First-principles data

r²SCAN+SOC run on Na5GaGe2 (P21/m), holes (remark: The undoped crystal's own electrons and holes change the coefficient by 10 μV/K or more up to 10¹⁹ per cm³ at 600 K and up to 10²⁰ at 900 K, and the second set's often at heavier doping and lower temperature too. Those values, of which some even have their sign reversed, hang on the gap, and on giving electrons and holes the same relaxation time. r2SCAN usually makes a gap too narrow. HSE06 gives these bands a gap of 0.38 eV) finished: Seebeck coefficient S at T = 300 K and doping concentration 1e+18 cm⁻³ = 570 μV K⁻¹, Seebeck coefficient S at T = 300 K and doping concentration 1e+19 cm⁻³ = 374 μV K⁻¹, Seebeck coefficient S at T = 300 K and doping concentration 1e+20 cm⁻³ = 195 μV K⁻¹, Seebeck coefficient S at T = 300 K and doping concentration 1e+21 cm⁻³ = 89 μV K⁻¹
HSE06+SOC run on IrSi3P3 (P21), holes finished: Seebeck coefficient S at T = 300 K and doping concentration 1e+18 cm⁻³ = 583 μV K⁻¹, Seebeck coefficient S at T = 300 K and doping concentration 1e+19 cm⁻³ = 387 μV K⁻¹, Seebeck coefficient S at T = 300 K and doping concentration 1e+20 cm⁻³ = 204 μV K⁻¹, Seebeck coefficient S at T = 300 K and doping concentration 1e+21 cm⁻³ = 64 μV K⁻¹
HSE06+SOC run on Ta3Sb(PO4)6 (R3), hole transport (remark: The holes are so heavy that they may hop rather than move in bands, which the calculation assumes) finished: Seebeck coefficient S at T = 300 K and doping concentration 1e+18 cm⁻³ = 721 μV K⁻¹, Seebeck coefficient S at T = 300 K and doping concentration 1e+19 cm⁻³ = 522 μV K⁻¹, Seebeck coefficient S at T = 300 K and doping concentration 1e+20 cm⁻³ = 323 μV K⁻¹, Seebeck coefficient S at T = 300 K and doping concentration 1e+21 cm⁻³ = 107 μV K⁻¹
r²SCAN+SOC run on Na4TiO4 (P-1), conduction-band electrons finished: Seebeck coefficient S at T = 300 K and doping concentration 1e+18 cm⁻³ = -433 μV K⁻¹, Seebeck coefficient S at T = 300 K and doping concentration 1e+19 cm⁻³ = -240 μV K⁻¹, Seebeck coefficient S at T = 300 K and doping concentration 1e+20 cm⁻³ = -83 μV K⁻¹
HSE06+SOC run on MoO3-II, hole transport finished: Seebeck coefficient S at T = 300 K and doping concentration 1e+18 cm⁻³ = 678 μV K⁻¹, Seebeck coefficient S at T = 300 K and doping concentration 1e+19 cm⁻³ = 479 μV K⁻¹, Seebeck coefficient S at T = 300 K and doping concentration 1e+20 cm⁻³ = 281 μV K⁻¹, Seebeck coefficient S at T = 300 K and doping concentration 1e+21 cm⁻³ = 92 μV K⁻¹
HSE06+SOC run on Ga7S10 (R32), hole transport (remark: The holes are so heavy that they may hop rather than move in bands, which the calculation assumes) finished: Seebeck coefficient S at T = 300 K and doping concentration 1e+18 cm⁻³ = 717 μV K⁻¹, Seebeck coefficient S at T = 300 K and doping concentration 1e+19 cm⁻³ = 518 μV K⁻¹, Seebeck coefficient S at T = 300 K and doping concentration 1e+20 cm⁻³ = 318 μV K⁻¹, Seebeck coefficient S at T = 300 K and doping concentration 1e+21 cm⁻³ = 106 μV K⁻¹
HSE06+SOC run on ordered ZnGe0.5Si0.5N2 (I-4), conduction-band electrons finished: Seebeck coefficient S at T = 300 K and doping concentration 1e+18 cm⁻³ = -331 μV K⁻¹, Seebeck coefficient S at T = 300 K and doping concentration 1e+19 cm⁻³ = -150 μV K⁻¹, Seebeck coefficient S at T = 300 K and doping concentration 1e+20 cm⁻³ = -40 μV K⁻¹
HSE06+SOC run on ordered Mg0.5Cd0.5Te (Pmn2_1), hole transport finished: Seebeck coefficient S at T = 300 K and doping concentration 1e+18 cm⁻³ = 460 μV K⁻¹, Seebeck coefficient S at T = 300 K and doping concentration 1e+19 cm⁻³ = 273 μV K⁻¹, Seebeck coefficient S at T = 300 K and doping concentration 1e+20 cm⁻³ = 131 μV K⁻¹, Seebeck coefficient S at T = 300 K and doping concentration 1e+21 cm⁻³ = 35 μV K⁻¹
HSE06+SOC run on ScGaO3 (P6_3cm), conduction-band electrons finished: Seebeck coefficient S at T = 300 K and doping concentration 1e+18 cm⁻³ = -385 μV K⁻¹, Seebeck coefficient S at T = 300 K and doping concentration 1e+19 cm⁻³ = -193 μV K⁻¹, Seebeck coefficient S at T = 300 K and doping concentration 1e+20 cm⁻³ = -58 μV K⁻¹
r²SCAN+SOC run on ordered Cs0.25K0.25Na0.5Li3SiO4 (I4/m), conduction-band electrons finished: Seebeck coefficient S at T = 300 K and doping concentration 1e+18 cm⁻³ = -415 μV K⁻¹, Seebeck coefficient S at T = 300 K and doping concentration 1e+19 cm⁻³ = -223 μV K⁻¹, Seebeck coefficient S at T = 300 K and doping concentration 1e+20 cm⁻³ = -74 μV K⁻¹
r²SCAN+SOC run on Ag2In2SiS6 (Cc), conduction-band electrons finished: Seebeck coefficient S at T = 300 K and doping concentration 1e+18 cm⁻³ = -315 μV K⁻¹, Seebeck coefficient S at T = 300 K and doping concentration 1e+19 cm⁻³ = -137 μV K⁻¹, Seebeck coefficient S at T = 300 K and doping concentration 1e+20 cm⁻³ = -39 μV K⁻¹
r²SCAN+SOC run on cubic antiperovskite Ca3SiO, hole transport (remark: The undoped crystal's own electrons and holes change the coefficient by 10 μV/K or more up to 10¹⁸ per cm³ at 300 K, up to 10¹⁹ at 600 K and up to 10¹⁹ at 900 K, and the second set's often at heavier doping and lower temperature too. Those values hang on the gap, and on giving electrons and holes the same relaxation time. r2SCAN usually makes a gap too narrow. HSE06 gives these bands a gap of 0.46 eV) finished: Seebeck coefficient S at T = 300 K and doping concentration 1e+18 cm⁻³ = 334 μV K⁻¹, Seebeck coefficient S at T = 300 K and doping concentration 1e+19 cm⁻³ = 174 μV K⁻¹, Seebeck coefficient S at T = 300 K and doping concentration 1e+20 cm⁻³ = 60 μV K⁻¹
HSE06+SOC run on Cs2AgBiCl6 double perovskite, conduction-band electrons finished: Seebeck coefficient S at T = 300 K and doping concentration 1e+18 cm⁻³ = -533 μV K⁻¹, Seebeck coefficient S at T = 300 K and doping concentration 1e+19 cm⁻³ = -342 μV K⁻¹, Seebeck coefficient S at T = 300 K and doping concentration 1e+20 cm⁻³ = -180 μV K⁻¹, Seebeck coefficient S at T = 300 K and doping concentration 1e+21 cm⁻³ = -51 μV K⁻¹
HSE06+SOC run on K3LiP2O7 (C222_1), conduction-band electrons finished: Seebeck coefficient S at T = 300 K and doping concentration 1e+18 cm⁻³ = -408 μV K⁻¹, Seebeck coefficient S at T = 300 K and doping concentration 1e+19 cm⁻³ = -216 μV K⁻¹, Seebeck coefficient S at T = 300 K and doping concentration 1e+20 cm⁻³ = -70 μV K⁻¹
HSE06+SOC run on Sr3Pt2O6 (C2/c), hole transport (remark: The holes are so heavy that they may hop rather than move in bands, which the calculation assumes) finished: Seebeck coefficient S at T = 300 K and doping concentration 1e+18 cm⁻³ = 715 μV K⁻¹, Seebeck coefficient S at T = 300 K and doping concentration 1e+19 cm⁻³ = 516 μV K⁻¹, Seebeck coefficient S at T = 300 K and doping concentration 1e+20 cm⁻³ = 319 μV K⁻¹, Seebeck coefficient S at T = 300 K and doping concentration 1e+21 cm⁻³ = 128 μV K⁻¹
r²SCAN+SOC run on K2Au2P2Se6 (C2/m), hole transport (remark: The undoped crystal's own electrons and holes change the coefficient by 10 μV/K or more up to 10¹⁸ per cm³ at 900 K, and the second set's often at heavier doping and lower temperature too. Those values hang on the gap, and on giving electrons and holes the same relaxation time. r2SCAN usually makes a gap too narrow. HSE06 gives these bands a gap of 1.74 eV) finished: Seebeck coefficient S at T = 300 K and doping concentration 1e+18 cm⁻³ = 583 μV K⁻¹, Seebeck coefficient S at T = 300 K and doping concentration 1e+19 cm⁻³ = 386 μV K⁻¹, Seebeck coefficient S at T = 300 K and doping concentration 1e+20 cm⁻³ = 197 μV K⁻¹, Seebeck coefficient S at T = 300 K and doping concentration 1e+21 cm⁻³ = 44 μV K⁻¹
r²SCAN+SOC run on Cs2AgNbS4 (Fddd), holes finished: Seebeck coefficient S at T = 300 K and doping concentration 1e+18 cm⁻³ = 695 μV K⁻¹, Seebeck coefficient S at T = 300 K and doping concentration 1e+19 cm⁻³ = 497 μV K⁻¹, Seebeck coefficient S at T = 300 K and doping concentration 1e+20 cm⁻³ = 300 μV K⁻¹, Seebeck coefficient S at T = 300 K and doping concentration 1e+21 cm⁻³ = 107 μV K⁻¹
r²SCAN+SOC run on Y4Ti3O12 (P-1), holes finished: Seebeck coefficient S at T = 300 K and doping concentration 1e+18 cm⁻³ = 671 μV K⁻¹, Seebeck coefficient S at T = 300 K and doping concentration 1e+19 cm⁻³ = 472 μV K⁻¹, Seebeck coefficient S at T = 300 K and doping concentration 1e+20 cm⁻³ = 274 μV K⁻¹, Seebeck coefficient S at T = 300 K and doping concentration 1e+21 cm⁻³ = 87 μV K⁻¹
r²SCAN+SOC run on ZrMoO5 (C2/c), electrons finished: Seebeck coefficient S at T = 300 K and doping concentration 1e+18 cm⁻³ = -536 μV K⁻¹, Seebeck coefficient S at T = 300 K and doping concentration 1e+19 cm⁻³ = -340 μV K⁻¹, Seebeck coefficient S at T = 300 K and doping concentration 1e+20 cm⁻³ = -162 μV K⁻¹, Seebeck coefficient S at T = 300 K and doping concentration 1e+21 cm⁻³ = -64 μV K⁻¹
r²SCAN+SOC run on Ca3ZnON2 (P4/mmm), electrons (remark: The undoped crystal's own electrons and holes change the coefficient by 10 μV/K or more up to 10¹⁹ per cm³ at 900 K, and the second set's often at heavier doping and lower temperature too. Those values hang on the gap, and on giving electrons and holes the same relaxation time. r2SCAN usually makes a gap too narrow. HSE06 gives these bands a gap of 1.47 eV) finished: Seebeck coefficient S at T = 300 K and doping concentration 1e+18 cm⁻³ = -591 μV K⁻¹, Seebeck coefficient S at T = 300 K and doping concentration 1e+19 cm⁻³ = -394 μV K⁻¹, Seebeck coefficient S at T = 300 K and doping concentration 1e+20 cm⁻³ = -206 μV K⁻¹, Seebeck coefficient S at T = 300 K and doping concentration 1e+21 cm⁻³ = -59 μV K⁻¹
HSE06+SOC run on Cs2KRh(CN)6 (P2_1/c), conduction-band electrons (remark: The electrons are so heavy that they may hop rather than move in bands, which the calculation assumes) finished: Seebeck coefficient S at T = 300 K and doping concentration 1e+18 cm⁻³ = -750 μV K⁻¹, Seebeck coefficient S at T = 300 K and doping concentration 1e+19 cm⁻³ = -552 μV K⁻¹, Seebeck coefficient S at T = 300 K and doping concentration 1e+20 cm⁻³ = -353 μV K⁻¹, Seebeck coefficient S at T = 300 K and doping concentration 1e+21 cm⁻³ = -149 μV K⁻¹
HSE06+SOC run on Bi4Te5Se (C2/m), electrons finished: Seebeck coefficient S at T = 300 K and doping concentration 1e+18 cm⁻³ = -22 μV K⁻¹, Seebeck coefficient S at T = 300 K and doping concentration 1e+19 cm⁻³ = -22 μV K⁻¹, Seebeck coefficient S at T = 300 K and doping concentration 1e+20 cm⁻³ = -24 μV K⁻¹, Seebeck coefficient S at T = 300 K and doping concentration 1e+21 cm⁻³ = -24 μV K⁻¹
HSE06+SOC run on Mg(NO3)2·2H2O (P2_1/c), hole transport (remark: The holes are so heavy that they may hop rather than move in bands, which the calculation assumes) finished: Seebeck coefficient S at T = 300 K and doping concentration 1e+18 cm⁻³ = 796 μV K⁻¹, Seebeck coefficient S at T = 300 K and doping concentration 1e+19 cm⁻³ = 597 μV K⁻¹, Seebeck coefficient S at T = 300 K and doping concentration 1e+20 cm⁻³ = 400 μV K⁻¹, Seebeck coefficient S at T = 300 K and doping concentration 1e+21 cm⁻³ = 210 μV K⁻¹
HSE06+SOC run on wurtzite AlSb (P63mc), holes finished: Seebeck coefficient S at T = 300 K and doping concentration 1e+18 cm⁻³ = 350 μV K⁻¹, Seebeck coefficient S at T = 300 K and doping concentration 1e+19 cm⁻³ = 177 μV K⁻¹, Seebeck coefficient S at T = 300 K and doping concentration 1e+20 cm⁻³ = 83 μV K⁻¹
HSE06+SOC run on La2O2(CO3) (Ama2), hole transport finished: Seebeck coefficient S at T = 300 K and doping concentration 1e+18 cm⁻³ = 670 μV K⁻¹, Seebeck coefficient S at T = 300 K and doping concentration 1e+19 cm⁻³ = 472 μV K⁻¹, Seebeck coefficient S at T = 300 K and doping concentration 1e+20 cm⁻³ = 275 μV K⁻¹, Seebeck coefficient S at T = 300 K and doping concentration 1e+21 cm⁻³ = 94 μV K⁻¹
r²SCAN+SOC run on MgF2 (Pa-3), conduction-band electrons finished: Seebeck coefficient S at T = 300 K and doping concentration 1e+18 cm⁻³ = -408 μV K⁻¹, Seebeck coefficient S at T = 300 K and doping concentration 1e+19 cm⁻³ = -217 μV K⁻¹, Seebeck coefficient S at T = 300 K and doping concentration 1e+20 cm⁻³ = -70 μV K⁻¹
HSE06+SOC run on BaRh2Si9 (C2/c), conduction-band electrons finished: Seebeck coefficient S at T = 300 K and doping concentration 1e+18 cm⁻³ = -486 μV K⁻¹, Seebeck coefficient S at T = 300 K and doping concentration 1e+19 cm⁻³ = -294 μV K⁻¹, Seebeck coefficient S at T = 300 K and doping concentration 1e+20 cm⁻³ = -120 μV K⁻¹, Seebeck coefficient S at T = 300 K and doping concentration 1e+21 cm⁻³ = -16 μV K⁻¹
r²SCAN+SOC run on ilmenite-type LiNbO3 (R-3), conduction-band electrons finished: Seebeck coefficient S at T = 300 K and doping concentration 1e+18 cm⁻³ = -793 μV K⁻¹, Seebeck coefficient S at T = 300 K and doping concentration 1e+19 cm⁻³ = -594 μV K⁻¹, Seebeck coefficient S at T = 300 K and doping concentration 1e+20 cm⁻³ = -396 μV K⁻¹, Seebeck coefficient S at T = 300 K and doping concentration 1e+21 cm⁻³ = -198 μV K⁻¹
HSE06+SOC run on Sr3Ga2N4 (C2/c), electrons finished: Seebeck coefficient S at T = 300 K and doping concentration 1e+18 cm⁻³ = -317 μV K⁻¹, Seebeck coefficient S at T = 300 K and doping concentration 1e+19 cm⁻³ = -139 μV K⁻¹, Seebeck coefficient S at T = 300 K and doping concentration 1e+20 cm⁻³ = -39 μV K⁻¹
r²SCAN+SOC run on SrTi(BO3)2 (R-3), conduction-band electrons finished: Seebeck coefficient S at T = 300 K and doping concentration 1e+18 cm⁻³ = -689 μV K⁻¹, Seebeck coefficient S at T = 300 K and doping concentration 1e+19 cm⁻³ = -491 μV K⁻¹, Seebeck coefficient S at T = 300 K and doping concentration 1e+20 cm⁻³ = -296 μV K⁻¹, Seebeck coefficient S at T = 300 K and doping concentration 1e+21 cm⁻³ = -126 μV K⁻¹
r²SCAN+SOC run on BiCuMo2O8 (P1), conduction-band electrons (remark: The undoped crystal's own electrons and holes change the coefficient by 10 μV/K or more up to 10¹⁸ per cm³ at 600 K and up to 10¹⁹ at 900 K, and the second set's often at heavier doping and lower temperature too. Those values hang on the gap, and on giving electrons and holes the same relaxation time. r2SCAN usually makes a gap too narrow. HSE06 gives these bands a gap of 1.65 eV) finished: Seebeck coefficient S at T = 300 K and doping concentration 1e+18 cm⁻³ = -647 μV K⁻¹, Seebeck coefficient S at T = 300 K and doping concentration 1e+19 cm⁻³ = -450 μV K⁻¹, Seebeck coefficient S at T = 300 K and doping concentration 1e+20 cm⁻³ = -264 μV K⁻¹, Seebeck coefficient S at T = 300 K and doping concentration 1e+21 cm⁻³ = -118 μV K⁻¹
HSE06+SOC run on BaCl2·2H2O (P21/c), holes (remark: The holes are so heavy that they may hop rather than move in bands, which the calculation assumes) finished: Seebeck coefficient S at T = 300 K and doping concentration 1e+18 cm⁻³ = 666 μV K⁻¹, Seebeck coefficient S at T = 300 K and doping concentration 1e+19 cm⁻³ = 468 μV K⁻¹, Seebeck coefficient S at T = 300 K and doping concentration 1e+20 cm⁻³ = 277 μV K⁻¹, Seebeck coefficient S at T = 300 K and doping concentration 1e+21 cm⁻³ = 115 μV K⁻¹